Compound; Symmetry; Method; Calculated energy gap [eV]
Y3AgGeS7; P63, no. 173; HSE06 hybrid DFT; 2.9
FeRhAs; P21/m; HSE06 hybrid DFT; 0.0
Mg3HfZr2N6; C2/m; HSE06 hybrid DFT; 2.1
Sr4GeAs4; P-43n; HSE06 hybrid DFT; 1.4